Calculated properties

Crystal & System & Functional & Remark & Result \\
\hline
reaction O2* → 2 O* on Ru(0001) precovered with 2.9 tmm per nm² & 1.02 nm² cell, tmm: trimethylenemethane & rev-vdW-DF2 & not checked against measurements; an adsorbed state may be short-lived & reaction energy (each species adsorbed separately) -3.52 eV \\
decomposition of chemisorbed or physisorbed Hf(NH)Br$_{2}$ to surface-bound Hf(NH)Br and Br on Hf/N-terminated HfN(100) & - & rev-vdW-DF2 & this method puts whole depositions too far uphill; the program warned about an electronic state & reaction energy (each species adsorbed separately) 0.00 eV \\
methylated amorphous SiO2 (a model of SiOCH), with 2.8 Si-CH3 and 1.4 OH per nm², carrying the product of O-H* + Ru(PhEt)(Et-chd) → O-Ru(PhEt)(Et-chd·H)* & reaction Ru(PhEt)(Et-chd·H)* + H2 → RuH(PhEt)* + Et-chd·H2, 1.45 nm² cell & ωB97M-V//r2SCAN+rVV10 & not checked against measurements; one patch of a glass that a learned potential made; the slab may have a lower form & reaction energy (from the separated reactants to the adsorbed products) -1.16 eV; reaction energy (from the separated reactants to the separated products) 0.16 eV; desorption energy of the gaseous product 1.32 eV \\
the reaction MoO(OH)F2* → MoO2F2* + H* on Mo(110) & - & r2SCAN+rVV10//rev-vdW-DF2 & this method puts whole depositions too far uphill & reaction energy (each species adsorbed separately) -1.05 eV \\
SiHCH₂CHCH₂(a) → SiCH₂CHCH₂(a) + H(a) on CoSi(100)-Co/Si & - & rev-vdW-DF2 & not checked against measurements & reaction energy (each species adsorbed separately) 0.24 eV \\
Ta(110) at a terrace loading of 3.3 Cl/nm² & etch step *TaCl3 + *Cl → TaCl4(g) (the Ta is an adatom, and takes Cl from the terrace), 1.23 nm² cell & RPBE//r2SCAN+rVV10 & not checked against measurements; its electronic state is in doubt & reaction energy (to the adsorbed products, before desorption) 0.73 eV \\
glassy Si$_{4}$O$_{5}$N$_{2}$ & reaction Si-O + H2O → Si-OH + H-O of one molecule with one Si-O bond, at one 1.61 Å bond picked as typical, with the attacked Si bonded to 3 O and 1 N, and the leaving O to 2 Si at an angle of 149° to the bond & rev-vdW-DF2 on r2SCAN+rVV10 geometries & the same calculation in r2SCAN+rVV10 missed its lab check on reaction energies; a learned potential made the glass; other bonds change too & reaction energy (from the free gas and the empty glass, negative if favourable) 1.17 eV \\
monoclinic ZrO$_{2}$($\bar{1}$11) with a bridging hydroxyl coverage of 4.5 OH/nm² & reaction O-H* + SiH(NMe2)3 → O-SiH(NMe2)2* + HNMe2 (first ligand exchange), 1.33 nm² cell & r2SCAN+rVV10 & not checked against measurements & reaction energy (from the separated reactants to the separated products) -0.65 eV; reaction energy (from the separated reactants to the separated products, at the best site found) -1.59 eV; reaction energy (from the separated reactants to the adsorbed products, before desorption) -1.22 eV; desorption energy of the gaseous product 0.58 eV \\
OH-terminated amorphous TiO$_{2}$ (4.1 OH nm⁻²) & reaction Ru(tmm)(CO)3 → Ru(tmm)(CO)2* + CO (Ru(tmm)(CO)3 = tricarbonyl(trimethylenemethane)ruthenium) at a full inhibitor layer of pyridine (bound by pyridine + H* → C5H6N*; 1.4 per nm²), 1.46 nm² cell & ωB97M-V//r2SCAN+rVV10 & not checked against measurements; one patch of a glass that a learned potential made; the reference layer relaxed to a lower form; the separated products may be too high & reaction energy (from the separated reactants to the separated products) 0.32 eV \\
amorphous Si3N4 with 4.3 NH2 and 4.3 NH per nm² & reaction [CHO2]* + Hf(NMe2)4 → NMe2* + [CHO2]Hf(NMe2)3 (Hf(NMe2)4 = tetrakis(dimethylamido)hafnium) at a full inhibitor layer of HCOOH (bound by HCOOH + NH2* → CHO2* + NH3; 4.3 per nm²), 1.16 nm² cell & rev-vdW-DF2//r2SCAN+rVV10 & not checked against measurements; its edge-sharing tetrahedra may be unusually reactive; one patch of a glass that a learned potential made; other bonds change too; the slab has a lower form & reaction energy (from the separated reactants to the adsorbed products) -1.82 eV; reaction energy (from the separated reactants to the separated products) -0.46 eV \\
the reaction Rh(acac)3* → Rh(acac)2* + acac* on Al/Rh-terminated RhAl(110) & acac: acetylacetonate & r2SCAN+rVV10//rev-vdW-DF2 & this method puts whole depositions too far uphill & reaction energy (each species adsorbed separately) -2.70 eV \\
OH-terminated amorphous Al$_{2}$O$_{3}$ (7.2 OH nm⁻²) & reaction Mo(CO)6 → Mo(CO)5* + CO at a full inhibitor layer of butylamine (bound by BuNH2 + OH* → C4H10N* + H2O; 3.6 per nm²), less one molecule per cell,, 1.11 nm² cell & HSE06-D3(BJ)//r2SCAN+rVV10 & not checked against measurements; one patch of a glass that a learned potential made; the separated products may be too high; the slab has a lower form & reaction energy (from the separated reactants to the separated products) 0.66 eV \\
Nb(110) at a terrace loading of 0.8 Cl/nm² & etch step *NbCl3 + *Cl → NbCl4(g) (the Nb is an adatom, and takes Cl from the terrace), 1.23 nm² cell & RPBE//r2SCAN+rVV10 & not checked against measurements; the open-shell product is less sure & reaction energy (to the separated products) 3.52 eV; desorption energy of the gaseous product 3.19 eV; desorption energy of the gaseous product (from its lowest adsorbed form found) 3.30 eV \\
reaction AlH2(dmap)* → AlH(dmap)* + H* on Cu(111) & dmap: 1-dimethylamino-2-propoxide & rev-vdW-DF2 & this method puts whole depositions too far uphill & reaction energy (each species adsorbed separately) -0.23 eV \\
reaction Zn(Me-amd)* → Zn* + Me-amd* on Ir(111) & Me-amd: N,N'-dimethylacetamidinate & optB88-vdW//rev-vdW-DF2 & this method puts whole depositions too far uphill & reaction energy (each species adsorbed separately) -0.33 eV \\
*CCHCHCHO + *O → *CCHCHCO + *OH on W(110) & - & RPBE//rev-vdW-DF2 & not checked against measurements & reaction energy (each species adsorbed separately) 0.63 eV \\
dissociation of adsorbed MoO$_{2}$I$_{2}$ into MoOI$_{2}$* and O* on Si-terminated Mo$_{3}$Si(110) & - & RPBE//rev-vdW-DF2 & this method puts whole depositions too far uphill & reaction energy (each species adsorbed separately) -0.04 eV \\
the reaction CH2OH* → CHOH* + H* on Si-terminated NiSi2(111) & - & RPBE//rev-vdW-DF2 & not checked against measurements & reaction energy (each species adsorbed separately) 0.93 eV \\
Si$_{36}$O$_{75}$H$_{6}$ model of amorphous SiO$_{2}$ with a 1:6 OH-to-Si ratio & reaction Si-O + NH3 → Si-NH2 + H-O of one molecule with one Si-O bond, at one 1.64 Å bond picked for a low transition state, with the attacked Si bonded to 4 O, and the leaving O to 2 Si at an angle of 120° to the bond & rev-vdW-DF2 on r2SCAN+rVV10 geometries & the same calculation in r2SCAN+rVV10 missed its lab check on reaction energies; the glass is a bond-switching model & reaction energy (from the free gas and the empty glass, negative if favourable) 0.07 eV \\
otherwise clean Si(001)-2×1 having one P atom as dimer partner of the first atom & reaction H* + H* → H2(g) (recombinative desorption) at neighbouring atoms of two dimers in one row (Si-H and Si-H), 2.36 nm² cell & RPBE//r2SCAN+rVV10 & not checked against measurements; a bare dimer is flat rather than buckled in some state & reaction energy (to the separated products) 1.73 eV; reaction energy (to the adsorbed products, before desorption) 1.78 eV; desorption energy of the gaseous product -0.04 eV \\
AlH$_{2}$(N(CH$_{3}$)$_{3}$)* → AlH$_{2}$* + N(CH$_{3}$)$_{3}$* on the Al-terminated RuAl(100) surface & - & rev-vdW-DF2 & this method puts whole depositions too far uphill & reaction energy (each species adsorbed separately) -0.20 eV \\
splitting of adsorbed CH$_{3}$F into adsorbed CH$_{3}$ and one fluorine adatom on the nitrogen-terminated (10$\bar{1}$1) plane of epsilon-phase TaN & - & rev-vdW-DF2 & not checked against measurements & reaction energy (each species adsorbed separately) -2.94 eV \\
the reaction MoO2(NH3)Cl2* → MoO2(NH3)Cl* + Cl* on Mo/N-terminated β-Mo2N(001) & - & rev-vdW-DF2 & this method puts whole depositions too far uphill & reaction energy (each species adsorbed separately) 0.24 eV \\
surface decomposition of CH$_{4}$* to CH$_{3}$* + H* on the Si termination of tetragonal-phase MoSi$_{2}$(112) & - & optB88-vdW//rev-vdW-DF2 & not checked against measurements & reaction energy (each species adsorbed separately) -0.76 eV \\
the reaction CH3CHCH2* → CH3CHCH* + H* on Si-terminated IrSi(011) (axes b < a < c) & - & RPBE//rev-vdW-DF2 & not checked against measurements & reaction energy (each species adsorbed separately) 0.18 eV \\
reaction AlI* → Al* + I* on Al-terminated θ-CuAl2(001) & - & rev-vdW-DF2 & this method puts whole depositions too far uphill & reaction energy (each species adsorbed separately) -0.23 eV \\
decomposition of adsorbed AlH to Al and H adatoms over aluminum-terminated Al$_{3}$Ta(110) & - & optB88-vdW//rev-vdW-DF2 & this method puts whole depositions too far uphill & reaction energy (each species adsorbed separately) -0.10 eV \\
*CHCCHCO → *CHCCHC + *O over Rh(111) & - & r2SCAN+rVV10//rev-vdW-DF2 & not checked against measurements; the slab's lower magnetic state isn't used & reaction energy (each species adsorbed separately) 0.03 eV \\
CH$_{3}$NCH* dissociation to CH$_{2}$NCH* and H* on NiSi(010) with mixed Ni/Si termination (indexed with b < a < c) & - & r2SCAN+rVV10//rev-vdW-DF2 & not checked against measurements & reaction energy (each species adsorbed separately) -0.08 eV \\
Cu$_{2}$O(100) slab with 5.6 bridge-bonded OH per nm² (native Cu oxide model) & reaction C3H9OSi* + H2 → C3H10OSi + H* at a full inhibitor layer of (dimethylamino)trimethylsilane (bound by SiMe3(NMe2) + H* → SiC3H9* + C2H7N; 2.8 per nm²), 1.43 nm² cell & HSE06-D3(BJ)//r2SCAN+rVV10 & r2SCAN+rVV10 missed its lab check on layers' densities and losses; the gaseous product is hardly bound there & reaction energy (from the separated reactants to the adsorbed products) 0.61 eV \\
4H-polytype SiC, (000$\bar{1}$) surface with bilayer steps, remaining dangling bonds terminated by H & reaction SiHCl(g) → SiHCl* (addition to dangling bonds; the Si atom bridges the two sites) at an atom of a step's edge and a top atom bonded to it (bare Si and bare C), 2.62 nm² cell & ωB97M-V//r2SCAN+rVV10 & not checked against measurements; other bonds change too & reaction energy (from the separated reactants to the product) -3.30 eV \\
decomposition of adsorbed CH$_{3}$CHC to adsorbed CH$_{2}$CHC and adsorbed H on silicon-terminated TiSi(210) (indexed with b < c < a) & - & optB88-vdW//rev-vdW-DF2 & not checked against measurements & reaction energy (each species adsorbed separately) 0.10 eV \\